r2SCAN+rVV10 run on (110) surface of molybdenum carrying 5.4 Cl per nm² on the terrace, etch step *MoO2 + *Cl → MoO2Cl(g) (the Mo is an adatom, and takes Cl from the terrace), lateral cell area of 1.12 nm² (remark: the initial surface has a lower form; the open-shell product is less sure) finished: ΔE_ZPE for the reaction to the separated products = -0.03 eV
DFT-r2SCAN run on amorphous In-Ga-Zn oxide (In:Ga:Zn = 5:1:3), O atom (bonded to 2 Ga and 1 Zn; 3.09 Å from the defect) at an O vacancy holding one H (charge -1; as H on metal; the missing O was bonded to 1 Ga and 2 Zn; nearest metals Zn at 2.0 Å, Zn at 2.0 Å, Ga at 2.1 Å, In at 2.6 Å and Ga at 3.3 Å) (remark: such values missed their lab check; a learned potential made the glass; metals trap two of the electrons, and in HSE06 such forms are almost never as stable as charge +1) finished: ¹⁷O QCC (C_Q) = 5.83 MHz, asymmetry parameter η of the electric field gradient tensor = 0.45
r2SCAN+rVV10+SOC run on free-standing monolayer WS2 (2H) under 4% biaxial tension finished: calculated bandgap = 0.99 eV
RPBE-D3//r2SCAN+rVV10 run on HexSH adsorbed on amorphous Si2N2O with 1.7 NH2, 3.4 OH and 3.4 NH per nm², adsorbed as the whole molecule, 0.85 per square nanometre (remark: not checked against measurements; one small patch, and a learned potential made the glass; the surface is metastable, as it has a lower form) finished: adsorbate binding energy E_b (more negative = stronger binding) = -0.78 eV
scalar-relativistic r2SCAN run on an isolated pair of neutral Zn and Te atoms, lowest electronic state found finished: highest occupied molecular orbital energy at a separation of 1.3 Å = -6.89 eV, highest occupied molecular orbital energy at a separation of 1.4 Å = -6.63 eV, highest occupied molecular orbital energy at a separation of 1.5 Å = -6.42 eV, highest occupied molecular orbital energy at a separation of 1.6 Å = -6.24 eV, highest occupied molecular orbital energy at a separation of 1.8 Å = -5.93 eV, highest occupied molecular orbital energy at a separation of 2 Å = -5.67 eV
PBEsol on r2SCAN geometries run on Cu substituting for Ti in amorphous Ti38B25N37, avg. over sites (remark: not checked against measurements; a learned potential made the glass) finished: substitutional formation energy referenced to bulk Cu and bulk Ti = 3.18 eV
rev-vdW-DF2//r2SCAN+rVV10 run on hydroxylated monoclinic ZrO2(-111) facet bearing 4.5 bridging OH groups per square nanometer, reaction aniline → NHPh* + H* (by N-H scission), lateral cell area: 1.33 nm² (remark: not checked against measurements) finished: reaction energy to the adsorbed products, relative to the separated reactants = -0.61 eV
r2SCAN ΔSCF on r2SCAN+rVV10 geometries run on pristine C54 TiSi2(001), surface Ti atom (bonded to 8 Si, and to C of the adsorbate; 0.1 Å below the adsorbate-free surface's top heavy atom) beside reacted GaMe3 (split into C2H6Ga (on Si and Ti) and CH3 (on Si and Ti)), coverage = 0.64/nm2 (remark: its lab check passed, but had no case like this; the thin slab distorts; the surface is metastable, as it has a lower form; other products may be lower) finished: binding energy offset of the titanium 2p3/2 photoemission peak from the substrate's own peak = 0.33 eV, initial-state contribution to the substrate-referenced titanium 2p3/2 binding-energy shift = 0.62 eV, Ti 2p3/2 core-level shift from the substrate line (final-state part only) = -0.29 eV
LAK on r2SCAN geometries run on amorphous InGaZnO4, In atom (with a share of the trapped electrons; neighbours O at 2.24, 2.32, 2.33 and 2.45 Å; nearest metal Ga at 3.06 Å; 3.96 Å from the defect) at an O vacancy holding one H (charge -1; as H on metal; the missing O was bonded to 2 In and 1 Ga; nearest metals Ga at 2.1 Å, Ga at 2.3 Å, In at 2.6 Å, In at 2.8 Å and In at 3.5 Å) (remark: such values missed their lab check, which had only other elements; a learned potential made the glass; it may ionize in a larger cell; metals trap two of the electrons, and in HSE06 such forms are almost never as stable as charge +1) finished: nuclear quadrupole interaction constant C_Q(¹¹⁵In) = -161 MHz, asymmetry parameter η of the electric field gradient tensor = 0.28
ωB97M-V/C-PCM//B3LYP-D4 run on aqueous cleavage of the Si-H bond of SiH(SiH3)2-H (a cluster model of silicon) by two HF, 3 additional explicit water molecules, 1 M preassociated etchant, associative pathway (remark: this method missed its lab check; in ωB97M-V/SMD it lies below a neighboring minimum, so is no barrier from that side) finished: ΔG_TS2 (Si-H breaking + H transfer, T = 25 °C, relative to the free reactants) = 100.7 kJ/mol
RPBE at r2SCAN's lattice run on bixbyite In2O3 (Ia-3), Ga on In's site next to interstitial O, charge +2, C1 symmetry, local vibrational mode: the 2nd highest of 2, an asymmetric O-O-O stretch (remark: its lab check passed, but had no case like this) finished: harmonic frequency ω = 629 1/cm
HSE06 on r2SCAN geometries run on ordered Si0.5Ge0.5 (F-43m), Ge PKA, PKA coordinated by 4 Si, 144-atom supercell, 0 K, recoil direction [1 0.08 0.09], 55° from the direction to a bonded neighbor, impact parameter 1.4 Å with the Si atom 4.4 Å ahead, single trajectory, PKA energy 20.6 eV (remark: not checked against measurements) finished: excess potential energy ΔE_pot over the pristine lattice at the trajectory's highest-energy snapshot = 17.43 eV
r2SCAN+rVV10 run on short-circuited metal-ferroelectric-metal capacitor of P4mm PbZr0.5Ti0.5O3(001) with VO2-terminated SrVO3(001) as the metal, 17 cation planes thick, ending in PbO, ordered alloy, cubic perovskite SrVO3 strained to fit the film, abrupt single-domain model, at the interface that the polarization points toward (remark: not checked against measurements) finished: surface density of contacts between the film's Pb and the electrode's V = 25.2 per nm², minimum Pb(film)–V(electrode) interatomic distance d_min = 3.28 angstrom, ⟨d⟩ of Pb(film)–V(electrode) contacts = 3.28 angstrom, surface density of contacts between the film's Pb and the electrode's Sr = 6.3 per nm², minimum Pb(film)–Sr(electrode) interatomic distance d_min = 3.63 angstrom, average length of interfacial contacts between Pb atoms of the film and Sr atoms of the electrode = 3.63 angstrom
transition-state theory on rev-vdW-DF2//r2SCAN+rVV10 run on H-covered Ge(001)-2×1, with one P atom as the first atom's partner in its dimer, reaction H* + H* → H2(g) (recombinative desorption) at neighbouring atoms of two dimers in one row (Ge-H and Ge-H), no H on P, 2.56 nm² cell (remark: r2SCAN+rVV10 missed its lab check on barriers) finished: log10[k(300 °C)/s⁻¹] = 2.1, log10[k(400 °C)/s⁻¹] = 3.7, log10[k(500 °C)/s⁻¹] = 5.0
optB88-vdW//rev-vdW-DF2 run on elementary step CH3CHC* → CH2CHC* + H* at the N/Ti-terminated (100) surface of TiN (remark: not checked against measurements) finished: Δ_rE for separately adsorbed species = 0.84 eV
DFT-PBEsol run on rutile cell of 8 TiO2 formula units with 2 Ti replaced with Er and 1 O atom removed, Imm2 symmetry, lowest in energy of the configurations tested, zero-stress cell, axes as in ideal rutile (a ≤ b), single domain at constant strain and 0 K (remark: the same calculation in r2SCAN+rVV10 missed its lab check; undoped rutile TiO2 comes out much too soft) finished: dielectric constant along c between fields of ±1 MV/cm = 42.6, change in c-axis polarization from 0 to 1 MV/cm = 3.68 μC cm⁻², c-axis energy storage density (ESD) at 1 MV/cm = 1.82 J/cm³
transition-state theory on HSE06-D3(BJ)//r2SCAN+rVV10 with a ωB97M-V cluster correction run on Si(111), with one F on each top Si atom, etch step (*Si)3Si• + SF4(g) → (*Si)3SiF + SF3(g) (the dangling bond taking F from SF4), 1.15 nm² cell (remark: r2SCAN+rVV10 missed its lab check on barriers; semilocal DFT tends to lower or remove radicals' barriers) finished: log10 of the pseudo-first-order rate constant in s⁻¹ per free site, from the gas at 1 Torr and 25 °C = 0.7, log10 of the pseudo-first-order rate constant in s⁻¹ per free site, from the gas at 1 Torr and 250 °C = 1.3, log10 of the pseudo-first-order rate constant in s⁻¹ per free site, from the gas at 1 Torr and 600 °C = 1.8, log10 of the rate coefficient in s⁻¹ for crossing the activation barrier from the adsorbed state, 25 °C = 7.6, log10 of the rate coefficient in s⁻¹ for crossing the activation barrier from the adsorbed state, 250 °C = 9.9, log10 of the rate coefficient in s⁻¹ for crossing the activation barrier from the adsorbed state, 600 °C = 11.1
r2SCAN+rVV10 run on structurally rearranged OH-functionalized amorphous SiO2 that has adsorbed 0.7 HCl molecules per square nanometer, lateral cell area of 1.45 nm² (remark: one patch of a glass that a learned potential made) finished: change in vacuum level on surface modification, aligned to the potential in the slab interior = 0.28 eV
ωB97M-V//ωB97X-D3(BJ) run on electron-impact production of S⁺ from gaseous AlS with neutral Al and 2 free electrons in the final state (remark: not checked against measurements) finished: thermodynamic energy threshold E_thr at 0 K = 14.54 eV
harmonic transition-state theory on RPBE//rev-vdW-DF2 run on step SiH4* + Cl* → SiH3* + HCl* on NbSi2(10-12) with Si termination (remark: only an estimate, as no saddle converged) finished: log10 of the forward rate constant in s⁻¹ at 200 °C, per site at unit coverages = 0.7, log10 of the forward rate constant in s⁻¹ at 300 °C, per site at unit coverages = 3.0, log10 of the forward rate constant in s⁻¹ at 400 °C, per site at unit coverages = 4.7, log10 of the backward rate constant in site⁻¹ s⁻¹ at 300 °C and unit coverages = 8.6
r2SCAN ΔSCF on r2SCAN+rVV10 geometries run on bare Ru(0001), surface Ru atom (bonded to 9 Ru, and to C of the adsorbate; level with the adsorbate-free surface's top heavy atom; one of 3 alike) beside reacted AlMe2Cl (split into CH3Al (on Ru), CH3 (on Ru) and Cl (on Ru)), coverage 0.99 per nm² (remark: its lab check passed, but had no case like this; other products may be lower) finished: Fermi-referenced Ru 3d5/2 XPS binding energy calibrated to a single measured peak = 279.78 eV, binding energy offset of the ruthenium 3d5/2 photoemission peak from the substrate's own peak = -0.21 eV, initial-state contribution to the substrate-referenced ruthenium 3d5/2 binding-energy shift = -0.16 eV, Ru 3d5/2 core-level shift from the substrate line (final-state part only) = -0.05 eV
HSE06 ΔSCF on r2SCAN geometries run on amorphous In-Ga oxide (In:Ga = 2:1), O atom (of a hydroxyl; neighbours Ga at 1.92 Å (which has 5 O), In at 2.11 Å (6 O); H at 0.967 Å; 0.97 Å from the defect) at interstitial H (charge -1; as a hydroxyl; nearest metals Ga at 2.4 Å, In at 2.6 Å, In at 2.6 Å, Ga at 2.8 Å and In at 2.9 Å) (remark: a learned potential made the glass; metals trap two of the electrons, and in HSE06 such forms are almost never as stable as charge +1; without the cell's charged background, about 0.2 eV higher per unit of positive charge) finished: oxygen 1s core-level binding energy minus its mean value in the film without defects = 1.67 eV
scalar-relativistic r2SCAN run on isolated neutral Sn–I atom pair, lowest unrestricted SCF solution located finished: expectation value of S² at a separation of 2.4 Å = 0.76
PBE0-D3(BJ)//ωB97X-D3(BJ) run on RuOBr2 + O⁻ channel of DEA to gaseous RuO2Br2 (remark: not checked against measurements; a ground state's spin is unsure) finished: thermodynamic energy threshold E_thr at 0 K = 2.36 eV